Task: estimate the DD-r²SCAN result for the (Ta_Hf + Y_Hf) complex in HfO2 [Pca2_1, No. 29] (lowest-energy structure taken separately for each charge) (remark: the supercell may bias an open shell's anisotropy; not checked against measurements).
Answer: lowest principal value of the elastic dipole (positive if it expands the crystal) (charge +1, Fermi level at the valence band top) 2.2 eV, middle principal value of the elastic dipole (positive if it expands the crystal) (charge +1, Fermi level at the valence band top) 4.7 eV and highest principal value of the elastic dipole (positive if it expands the crystal) (charge +1, Fermi level at the valence band top) 11.6 eV

Task: estimate the r2SCAN result for the (Ca_Al + Cl_O) complex in alpha-Al2O3 (lowest-energy structure taken separately for each charge) (remark: the supercell may bias an open shell's anisotropy; not checked against measurements).
Answer: lowest principal value of the elastic dipole (positive if it expands the crystal) (charge +1, Fermi level at the valence band top) 29.0 eV, middle principal value of the elastic dipole (positive if it expands the crystal) (charge +1, Fermi level at the valence band top) 34.2 eV and highest principal value of the elastic dipole (positive if it expands the crystal) (charge +1, Fermi level at the valence band top) 46.3 eV